1. ordered Sn0.5Si0.5N (P-6m2, hexagonal): rev-vdW-DF2 volume 14.5 Å³/atom